α-uranyl oxide in P$\bar{3}$m1, trigonal, N$_{\mathrm{O}}$ (2-fold site), 1 in 27 by r2SCAN meta-GGA → net magnetic moment of the simulation cell (spin only) 1 Bohr magnetons, largest on-site spin moment 0.559 Bohr magnetons
AlIrRuZr in F$\bar{4}$3m, cubic by revM11 → theoretical largest spacing between adjacent energy levels near the Fermi level 4.858 eV, theoretical gap between the highest occupied and lowest unoccupied levels 4.858 eV
RaB$_2$PbO$_6$ in R$\bar{3}$, rhombohedral, neutral F$_{\mathrm{i}}$, 30-atom cell, from the pure elements by r2SCAN+rVV10 (remark: doubtful: it includes the strain energy of another functional's geometry) → defect formation energy -0.8 eV
AuMoTi$_2$ in Fm$\bar{3}$m, cubic, (110) facet, 4.5 Å film by HSE06 hybrid DFT → near-Fermi-level density of states (DOS, window half-width ≈ 0.2 eV) 0.769 states/eV per atom
Sn$_3$Nb$_2$S$_7$Se$_3$ in Cm, monoclinic by r2SCAN+D3(BJ) → mean separation ⟨d⟩ between niobium and its 6 closest neighbors 2.523 angstrom
TiCo2Al3 in P4/mmm, (110) surface, 9.9 Å film by DFT (PBEsol) → theoretical band gap 0.0 eV
PtV$_8$ in I4/mmm, tetragonal, (101) facet, 8.6 Å film by r2SCAN meta-GGA → near-Fermi-level density of states (DOS, window half-width ≈ 0.2 eV) 1.088 states/eV per atom
Al$_4$W in Cm, monoclinic, Sn$_{\mathrm{Al}}$ (site 2 of 7), 1 in 24 by MGGAC → near-Fermi-level density of states (DOS, window half-width ≈ 0.4 eV) 0.225 states/eV per atom